Simulation summary

When an O atom (bonded to 1 In and 2 Ga; 3.45 Å from the defect) at interstitial H (charge -1; as H on metal; nearest metals In at 1.8 Å, In at 2.0 Å, Ga at 2.8 Å, In at 3.0 Å and Ga at 3.7 Å) in amorphous In-Ga oxide (In:Ga = 3:1) is calculated with LAK on r2SCAN geometries (remark: such values missed their lab check; a learned potential made the glass; usually not the lowest form at this charge), the C_Q(¹⁷O) is 4.49 MHz.
When an O atom (bonded to 2 In and 2 Zn; 3.62 Å from the defect) at interstitial H (charge -1; as H on metal; nearest metals Ga at 1.6 Å, Zn at 2.0 Å, Ga at 2.7 Å, Ga at 2.8 Å and Zn at 3.0 Å) in a-InGaZnO4 obtained at a quenching rate of 3 K ps⁻¹ is calculated with HSE06 on r2SCAN geometries (remark: such values missed their lab check; a learned potential made the glass; usually not the lowest form at this charge), the C_Q(¹⁷O) is -2.41 MHz.
When an O atom (bonded to 3 In and 2 Zn; 3.70 Å from the defect) at interstitial H (charge -1; as a hydroxyl; nearest metals Zn at 2.5 Å, Zn at 2.6 Å, In at 2.7 Å, In at 2.9 Å and Zn at 2.9 Å) in amorphous In-Ga-Zn-O (In:Ga:Zn = 2:1:3) is calculated with LAK on r2SCAN geometries (remark: such values missed their lab check; a learned potential made the glass; it may ionize in a larger cell; metals trap two of the electrons, and in HSE06 such forms are almost never as stable as charge +1), the C_Q(¹⁷O) is 1.09 MHz.
We ran HSE06 on r2SCAN geometries on an O atom (neighbours Ga at 1.89 Å (which has 4 O), Zn at 1.97 Å (4 O), Zn at 2.01 Å (4 O), Zn at 2.04 Å (4 O); 2.21 Å from the defect) at an O vacancy (charge +2; the missing O was bonded to 2 Ga and 1 Zn; nearest metals Ga at 1.7 Å, Zn at 1.9 Å, Ga at 1.9 Å, Zn at 3.3 Å and In at 3.3 Å) in amorphous In-Ga-Zn-O (In:Ga:Zn = 1:1:2) (remark: such values missed their lab check; a learned potential made the glass; the structure isn't a minimum in HSE06; includes a lasting rearrangement of the glass) and found that its C_Q(¹⁷O) is 2.55 MHz and its ηQ is 0.55.
When an O atom (bonded to 1 In and 2 Ga at 1.82 to 2.14 Å) (the higher in coupling of 2 such) in amorphous In-Ga-Zn oxide (In:Ga:Zn = 1:3:2) (defect-free, quenched sample 4) is calculated with r2SCAN (remark: such values missed their lab check; a learned potential made the glass), the C_Q(¹⁷O) is 5.18 MHz and the ηQ is 0.24.
We ran r2SCAN on an O atom (bonded to 3 Ga; 3.08 Å from the defect) at interstitial H (charge -1; as a hydroxyl; nearest metals Ga at 2.4 Å, Ga at 2.4 Å, Zn at 2.9 Å, Ga at 2.9 Å and Ga at 3.3 Å) in amorphous Ga-Zn oxide (Ga:Zn = 5:1) (remark: such values missed their lab check; a learned potential made the glass; metals trap two of the electrons, and in HSE06 such forms are almost never as stable as charge +1) and found that its C_Q(¹⁷O) is 5.60 MHz and its ηQ is 0.16.
We ran HSE06 on r2SCAN geometries on an O atom (bonded to 1 In and 2 Ga; 3.68 Å from the defect) at an O vacancy (charge +2; the missing O was bonded to 3 In; nearest metals In at 2.3 Å, In at 2.4 Å, In at 2.7 Å, Ga at 3.0 Å and Zn at 3.1 Å) in amorphous In-Ga-Zn oxide (In:Ga:Zn = 4:2:3) (remark: such values missed their lab check; a learned potential made the glass; includes a lasting rearrangement of the glass) and found that its C_Q(¹⁷O) is 3.84 MHz.
When an O atom (bonded to 1 In, 1 Ga and 1 Zn; 2.72 Å from the defect) at interstitial H (charge +1; as a hydroxyl; nearest metals Zn at 2.5 Å, In at 2.6 Å, In at 2.7 Å, In at 2.9 Å and In at 3.2 Å) in amorphous In-Ga-Zn-O (In:Ga:Zn = 2:1:1) is calculated with HSE06 on r2SCAN geometries (remark: such values missed their lab check; a learned potential made the glass), the C_Q(¹⁷O) is 4.50 MHz.
When an O atom (bonded to 1 In and 3 Zn; 3.37 Å from the defect) at an O vacancy (charge +2; the missing O was bonded to 3 In and 1 Zn; nearest metals In at 2.0 Å, In at 2.2 Å, In at 2.6 Å, Zn at 2.8 Å and Zn at 2.9 Å) in amorphous indium-zinc oxide (1:3 In:Zn) is calculated with HSE06 on r2SCAN geometries (remark: such values missed their lab check; a learned potential made the glass; includes a lasting rearrangement of the glass; the sign means little, as η is near 1), the C_Q(¹⁷O) is -4.00 MHz.
We ran r2SCAN with semicore states on an O atom (bonded to 1 In and 2 Ga at 1.85 to 2.15 Å) in amorphous In-Ga-Zn-O (In:Ga:Zn = 2:2:1) (quenched structure 7, no defects) (remark: such values missed their lab check; a learned potential made the glass) and found that its C_Q(¹⁷O) is 5.20 MHz.
When an O atom (bonded to 1 In and 3 Zn; 3.12 Å from the defect) at interstitial H (charge -1; as a hydroxyl; nearest metals Zn at 2.5 Å, Zn at 2.5 Å, Zn at 2.6 Å, In at 2.6 Å and In at 2.6 Å) in amorphous indium-zinc oxide (1:1 In:Zn) is calculated with r2SCAN (remark: such values missed their lab check; a learned potential made the glass; metals trap two of the electrons, and in HSE06 such forms are almost never as stable as charge +1), the C_Q(¹⁷O) is 1.73 MHz and the ηQ is 0.58.
We ran LAK on r2SCAN geometries on an O atom (bonded to 3 In at 2.09 to 2.21 Å) in amorphous In-Ga-Zn oxide (In:Ga:Zn = 3:1:1) (defect-free, quenched sample 4) (remark: such values missed their lab check; a learned potential made the glass; the sign means little, as η is near 1) and found that its C_Q(¹⁷O) is 1.52 MHz.